First-principles data

compound  case  functional  calculated band gap E_g [eV]
Y2C (diyttrium carbide)  slab cut parallel to the (11-20) plane, with a thickness of about 7 Å  r²SCAN+SOC  0.00
intermetallic AuZn2Ga  slab cut parallel to the (110) plane, with a thickness of about 7 Å  r2SCAN  0.00